DFT results

GGA-PBEsol run on SrIrRhSe6 in P312 finished: lowest optical phonon at the zone centre (negative if imaginary) = -49.50 cm⁻¹
GGA-PBEsol run on RbMgAs in P4/nmm, no. 129 finished: lowest optical phonon at the zone centre (negative if imaginary) = 70.60 cm⁻¹
GGA-PBEsol run on TiVW in P3m1, no. 156 finished: lowest optical phonon at the zone centre (negative if imaginary) = 162.9 cm⁻¹, resistivity from phonons at 300 K (in the basal plane) = 29.18 μΩ cm, resistivity from phonons at 300 K (along c) = 23.61 μΩ cm, electron-phonon coupling constant λ = 0.733, electrons' mean free path at 300 K = 3.360 nm
r²SCAN run on Mg₂Cd₄SeTe₅ in P3m1, no. 156 finished: lowest optical phonon at the zone centre (negative if imaginary) = 19.54 cm⁻¹, mean lattice thermal conductivity at 300 K = 4.029 W/(m K), lattice thermal conductivity across the c axis at 300 K = 4.516 W/(m K), mean lattice thermal conductivity at 300 K with a single isotope of each element = 4.105 W/(m K)
CHGNet 0.3.0+D3(BJ) (machine-learned potential) run on GaSF in R3m, no. 160, at 4 GPa finished: lowest optical phonon at the zone centre (negative if imaginary) = 133.9 cm⁻¹
GGA-PBEsol run on Hg3PbS3Te in Pmn21 finished: lowest optical phonon at the zone centre (negative if imaginary) = 10.04 cm⁻¹
r2SCAN+D4 run on CdP2O6 in P-31m finished: lowest optical phonon at the zone centre (negative if imaginary) = 148.4 cm⁻¹, mean electronic relative permittivity = 3.330, long-wavelength refractive index (mean over directions) = 1.825, birefringence (extraordinary less ordinary index) = -0.043
HSE run on Pd₂AuZn₃ in P4/mmm, no. 123 finished: lowest optical phonon at the zone centre (negative if imaginary) = 59.45 cm⁻¹
SevenNet-0 (machine-learned potential) run on CuAlF₆ in R-3, no. 148 finished: lowest optical phonon at the zone centre (negative if imaginary) = 79.43 cm⁻¹
GGA-PBEsol run on ordered Mg₀.₅Cd₀.₅Te in I-42d, no. 122 finished: lowest optical phonon at the zone centre (negative if imaginary) = 38.99 cm⁻¹, mean lattice thermal conductivity at 300 K = 4.549 W/(m K), lattice thermal conductivity across the c axis at 300 K = 4.419 W/(m K), lattice thermal conductivity along the c axis at 300 K = 4.810 W/(m K), mean lattice thermal conductivity at 300 K with a single isotope of each element = 4.620 W/(m K)
GGA-PBEsol run on CsKIn₂O₂ in Cm, no. 8, +1.2% shear strain between [001] and [010] finished: lowest optical phonon at the zone centre (negative if imaginary) = 54.75 cm⁻¹
r²SCAN run on Mg₂SnSiAs₄ in I-4, no. 82 finished: lowest optical phonon at the zone centre (negative if imaginary) = 75.74 cm⁻¹, mean lattice thermal conductivity at 300 K = 14.12 W/(m K), lattice thermal conductivity across the c axis at 300 K = 14.19 W/(m K), mean lattice thermal conductivity at 300 K with a single isotope of each element = 14.43 W/(m K)
DFT-LDA run on FeSi2 in Fm-3m, +3.6% biaxial strain in the (001) plane finished: lowest optical phonon at the zone centre (negative if imaginary) = 281.8 cm⁻¹
r²SCAN run on τ-manganese aluminum, -0.5% uniaxial strain along [100] finished: lowest optical phonon at the zone centre (negative if imaginary) = 277.9 cm⁻¹
r²SCAN run on Ba₂CuNiO₄ in C2/m, no. 12, -3% biaxial strain in the (001) plane finished: lowest optical phonon at the zone centre (negative if imaginary) = 41.53 cm⁻¹
HSE run on Ga₂Al₂As₃Sb in C2, no. 5, -1% biaxial strain in the (001) plane finished: lowest optical phonon at the zone centre (negative if imaginary) = 79.86 cm⁻¹